Computed values

According to PBE+D3(BJ), SnGeS₂Se₂ (P3m1) (1 + 1 superlattice) (remark: doubtful: the gap is so narrow that the bands may be crossed or inverted) has a calculated E_g of 0.1 eV.
At the r²SCAN+rVV10 level, a two-dimensional crystal of BP (two layers, parallel, B over B) shows an ionization potential (IP) of 5.0 eV.
At the DFT-PBE level, Ti₄Ag₂LiCu (P4mm) (2 + 2 superlattice) shows a density of states within about 0.4 eV of the Fermi energy of 0.624 states/eV per atom.
According to rev-vdW-DF2, a two-dimensional crystal of VTe₂ (two layers, parallel, Te over a hollow) has a calculated E_g of 0.0 eV.
According to DFT-r2SCAN, CsSnBr₂Cl (P4/mmm) has an atomic volume of 38 Å^3/atom.
At the PBE+D3(BJ) level, HfZrSSeTe₂ (P3m1) (2 + 2 superlattice) shows an atomic volume of 26 Å^3/atom.
At the PBE+D3(BJ) level, a two-dimensional crystal of HfTe₂ shows a density of states within about 0.2 eV of the Fermi energy of 0.291 states/eV per atom.
According to DFT-HSE06, a sheet of ScSbSe2Te (two layers, turned 180°, Te over Se) (remark: doubtful: the gap is so narrow that the bands may be crossed or inverted) has a calculated E_g of 0.1 eV.
According to PET-OMat-S (machine-learned potential), ZrWSn2S8 (C2/m) has a formation enthalpy of -0.7 eV/atom.
According to rev-vdW-DF2, a two-dimensional crystal of MgSiS₃ (two layers, turned 180°, S over S) (remark: doubtful) has an E_vac − E_F of 5.2 eV.
According to HSE06@PBE, HgZnSiSe₂S₂ (C2) (1 + 1 superlattice) (remark: doubtful: the step to a band edge, which was taken from another method's bands, may not hold here) has a calculated E_g of 2.0 eV.
According to DFT-PBEsol, ScInN₂ (I4₁/amd) has an atomic volume of 12 Å^3/atom.